Calculated properties

the gas-phase dissociative ionization e⁻ + BMeI2 → BMeI + I⁺ + 2 e⁻ was studied in PBE0-D3(BJ)//ωB97X-D3(BJ) (remark: not checked against measurements), where its thermochemical threshold energy at 0 K equals 13.86 eV. the gas-phase ion-pair formation e⁻ + Zr(OH) → Zr⁺ + OH⁻ + e⁻ was studied in CCSD(T)//ωB97X-D3(BJ) (remark: not checked against measurements; an atom's spin-orbit lowering may be too small), where its thermochemical threshold energy at 0 K equals 10.14 eV. the gas-phase dissociative electron attachment e⁻ + Y(SMe)3 → Y(SMe)2 + SMe⁻ was studied in r2SCAN-D4//ωB97X-D3(BJ) (remark: not checked against measurements), where its thermochemical threshold energy at 0 K equals 2.09 eV. Within PBE0-D3(BJ)//ωB97X-D3(BJ), the gas-phase dissociative electron attachment e⁻ + TaCl4(OSiMe3) → TaCl3(OSiMe3)⁻ + Cl (remark: not checked against measurements) is found to have a thermochemical threshold energy at 0 K of 2.54 eV.